MgMnPt₂N in P4/mmm, No. 123 by HSE06 (remark: not the ground state; doubtful: it includes the strain energy of another functional's geometry) => E_form -0.25 eV per atom
TaZnAl₂ in P4/mmm, No. 123 by MACE-MPA-0 (machine-learned potential) => E_form -0.17 eV per atom